DFT results

TaNbN2 (P-62m, #189) was studied in SevenNet-0 (machine-learned potential), where its lowest optical phonon frequency at Γ (imaginary shown as negative) equals 119.3 cm^-1. Within DFT-PBEsol, BeZnSe2 (R3m) is found to have a lowest optical phonon frequency at Γ (imaginary shown as negative) of 70.09 cm^-1, a mean electronic dielectric constant ε_∞ of 6.671, a directionally averaged long-wavelength refractive index of 2.583 and an optical birefringence (extraordinary minus ordinary) of 0.030. Within DFT-r2SCAN, cubic NbC (+2.4% (001) biaxial strain) is found to have a lowest optical phonon frequency at Γ (imaginary shown as negative) of 431.5 cm^-1. Within SevenNet-0 (machine-learned potential), KYCuO3 (Imm2, #44) is found to have a lowest optical phonon frequency at Γ (imaginary shown as negative) of -171.2 cm^-1.